| Crystal | System | Functional | Remark | Result |
|---|---|---|---|---|
| free-standing SnO2(110) thin film (rutile, P42/mnm, 6 cation layers) | 2×1 cell, bare | r2SCAN+rVV10 | not checked against measurements | ⟨M–O⟩ bond length of 2-coordinated surface O atoms 1.98 Å; ⟨q_Bader⟩ of surface O_2c -1.21 e; ⟨M–O⟩ bond length of 3-coordinated surface O atoms 2.07 Å; ⟨q_Bader⟩ of surface O_3c -1.26 e |
| freestanding ZrO2 membrane with (011) faces and 8 cation layers, derived from the polar oIII polymorph (Pca2_1) | polar axis c, at -3% biaxial strain, bare | r2SCAN+rVV10 | not checked against measurements; it may have no barrier to the lower form; only metastable | ⟨M–O⟩ bond length of 2-coordinated O at the positive polar (P⁺) termination 2.01 Å; average Bader charge of 2-fold coordinated O on the positive polar surface -1.29 e; ⟨M–O⟩ bond length of 3-coordinated O at the positive polar (P⁺) termination 2.17 Å; average Bader charge of 3-fold coordinated O on the positive polar surface -1.34 e |